the gas-phase dissociative electron attachment e⁻ + (CF3CO)2O → CF3C(O)OC(O)CF2 + F⁻, parent molecule: trifluoroacetic anhydride
functional: ωB97M-V//ωB97X-D3(BJ)
remark: not checked against measurements
thermochemical threshold energy at 0 K: 1.54 eV